Simulation summary

| compound | symmetry | method | largest acousto-optic figure of merit for longitudinal sound [10⁻¹⁵ s³/kg] | largest Brillouin figure n⁷p²/ρv [10⁻⁹ m² s/kg] | change of the mean refractive index with pressure [10⁻³ per GPa] | largest stress-optic coefficient [per TPa] |
|---|---|---|---|---|---|---|
| InCsO2 | I-42d | r²SCAN+rVV10 | 6.10 | 95.8 | 7.18 | 22.9 |
| Rb2BrCl5 | R-3m | r²SCAN+rVV10 | 68.53 | 1039.8 | 41.25 | 51.3 |
| Tl5IBr8 | I-4 | r²SCAN+rVV10 | 1163.42 | 4472 | 153.31 | 150.89 |
| TiNa2OS2 | P21/c | r²SCAN+rVV10 | 9.26 | 394 | 17.93 | 10.18 |